Simulation summary

DFT-r2SCAN gives an O vacancy with added 2 F near the interface of amorphous Al2O3 on amorphous InGaZnO4 (5.1 Å into the amorphous Al2O3 from interface 2) (remark: one site in one model; not checked against measurements) a binding energy of 2 F relative to free atoms (positive = bound), in charge state 0 before and after of 11.39 eV.
DFT-r2SCAN gives oxygen vacancy with 2 incorporated fluorine atoms near the interface of amorphous HfO2 on amorphous In2O3 (at a depth of 2.4 Å in amorphous In2O3 from interface 1) (remark: one site in one model; a lower structure may be missing; not checked against measurements) a passivation energy gain relative to 2 free F atoms (positive = bound), for the Fermi level at EV in a-In2O3 of 6.24 eV, a total detachment energy of 2 F to free atoms, Fermi level at midgap of amorphous In2O3 of 7.37 eV and a total binding energy with respect to 2 isolated F atoms (positive = stable), Fermi level at the a-In2O3 conduction band edge of 8.49 eV.
HISS gives oxygen vacancy with 2 incorporated fluorine atoms near the interface of amorphous SiO2 on amorphous InGaZnO4 (at a depth of 6.4 Å in amorphous InGaZnO4 from interface 1) (remark: one site in one model; not checked against measurements) a binding energy of 2 F relative to free atoms (positive = bound), in charge state 0 before and after of 9.82 eV and a total binding energy with respect to 2 isolated F atoms (positive = stable), Fermi level at the a-InGaZnO4 conduction band edge of 9.82 eV.
HISS gives oxygen vacancy with 2 incorporated fluorine atoms near the interface of amorphous HfO2 on amorphous InGa3Zn2O8 (at a depth of 2.0 Å in amorphous HfO2 from interface 1) (remark: one site in one model; includes a wider rearrangement of the stack; a lower structure may be missing; not checked against measurements) a binding energy of 2 F relative to free atoms (positive = bound), in charge state +2 before and after of 5.46 eV, a passivation energy gain relative to 2 free F atoms (positive = bound), for the Fermi level at EV in a-InGa3Zn2O8 of 5.46 eV, a total detachment energy of 2 F to free atoms, Fermi level at midgap of amorphous InGa3Zn2O8 of 5.46 eV and a total binding energy with respect to 2 isolated F atoms (positive = stable), Fermi level at the a-InGa3Zn2O8 conduction band edge of 8.56 eV.
DFT-HSE06 gives a regular Si-Si bond with added 2 F near the interface of Si4O5N2 on Si(001) (1.0 Å deep in Si, measured from interface 1) (remark: one site in one model; not checked against measurements) a binding energy of 2 F relative to free atoms (positive = bound), in charge state 0 before and after of 9.11 eV, a binding energy (positive if bound) relative to 2 free F atoms (Fermi level at the VBM of Si) of 9.11 eV, a binding energy (positive if bound) relative to 2 free F atoms (Fermi level at mid-gap of Si) of 9.11 eV and a binding energy (positive if bound) relative to 2 free F atoms (Fermi level at the CBM of Si) of 9.11 eV.
HISS predicts that oxygen vacancy with 2 incorporated fluorine atoms near the interface of amorphous Al2O3 on amorphous InGaZn4O7 (at a depth of 0.7 Å in amorphous Al2O3 from interface 1) (remark: one site in one model; includes a wider rearrangement of the stack; not checked against measurements) has a binding energy of 2 F relative to free atoms (positive = bound), in charge state 0 before and after of 10.81 eV.
DFT-r2SCAN predicts that oxygen vacancy with 2 incorporated fluorine atoms near the interface of amorphous HfO2 on amorphous InGaZn4O7 (at a depth of 0.2 Å in amorphous HfO2 from interface 1) (remark: one site in one model; not checked against measurements) has a binding energy of 2 F relative to free atoms (positive = bound), in charge state 0 before and after of 11.94 eV.
DFT-HSE06 gives an O vacancy with added 2 F near the interface of amorphous Al2O3 on bixbyite In2O3(001) (5.2 Å into the amorphous Al2O3 from interface 1) (remark: one site in one model; the defect moves or rebonds away from this site; not checked against measurements) a binding energy (positive if bound) relative to 2 free F atoms (Fermi level at the CBM of bixbyite In2O3) of 10.20 eV.
DFT-HSE06 predicts that oxygen vacancy with 2 incorporated fluorine atoms near the interface of amorphous Al2O3 on amorphous In3GaZn2O8 (at a depth of 2.6 Å in amorphous In3GaZn2O8 from interface 1) (remark: one site in one model; not checked against measurements) has a binding energy of 2 F relative to free atoms (positive = bound), in charge state 0 before and after of 8.98 eV and a total binding energy with respect to 2 isolated F atoms (positive = stable), Fermi level at the a-In3GaZn2O8 conduction band edge of 8.98 eV.
DFT-HSE06 predicts that oxygen vacancy with 2 incorporated fluorine atoms near the interface of amorphous HfO2 on amorphous In3GaZn2O8 (at a depth of 0.5 Å in amorphous In3GaZn2O8 from interface 1) (remark: one site in one model; not checked against measurements) has a binding energy of 2 F relative to free atoms (positive = bound), in charge state 0 before and after of 9.56 eV and a total binding energy with respect to 2 isolated F atoms (positive = stable), Fermi level at the a-In3GaZn2O8 conduction band edge of 9.56 eV.
HISS gives an O vacancy with added 2 F near the interface of monoclinic HfO2(001) on amorphous SiO2 (0.2 Å into the monoclinic HfO2 from interface 1) (remark: one site in one model; includes a wider rearrangement of the stack; not checked against measurements) a binding energy of 2 F relative to free atoms (positive = bound), in charge state 0 before and after of 11.29 eV, a binding energy of 2 F relative to free atoms (positive = bound), in charge state -1 before and after of 11.19 eV, a binding energy of 2 F relative to free atoms (positive = bound), in charge state -2 before and after of 11.54 eV and a binding energy (positive if bound) relative to 2 free F atoms (Fermi level at the CBM of monoclinic HfO2) of 11.54 eV.